{"compound": "Sc5RuAg4", "space_group": "#123", "method": "optB86b-vdW", "remark": "doubtful: it includes the strain energy of another functional's geometry", "energy of formation [eV/atom]": -0.38}
{"compound": "CuCo4NiGa2", "space_group": "#166", "method": "SevenNet-l3i5 (machine-learned potential)", "elastic constant C44 [GPa]": 45.35, "Poisson's ratio (Hill average)": 0.393, "longitudinal speed of sound in a polycrystal [km/s]": 5.135, "transverse speed of sound in a polycrystal [km/s]": 2.157, "elastic Debye temperature [K]": 321.0}